DFT results

Ag2CdGeSe3Te (space group Cm) (-1% uniaxial strain along [100]) was studied in SOGGA, where its volume equals 26.5 Å³/atom.